Computed values

With r2SCAN, we obtain for Ni$_{4}$SnAs$_{3}$ in #44 a net transport spin polarization along the majority-spin direction of 0.00 %, a minimum plasma frequency over all directions of 4.65 eV, a ħω_p (largest principal component) of 5.69 eV, a ρ × λ of 11.7 10⁻¹⁶ Ω m², a ρ$_{0λ}$ along the optimal transport axis of 10.3 10⁻¹⁶ Ω m² and a ρλ along the worst axis of 13.8 10⁻¹⁶ Ω m².